Calculated properties

Task: estimate the r2SCAN meta-GGA result for La2C3 (I-43d).
Answer: enthalpy of formation -0.39 eV/atom

Q: What does mBJ give for Mg2HgTe3 (P3m1, No. 156)?
A: The average electron effective mass is 0.14 m0.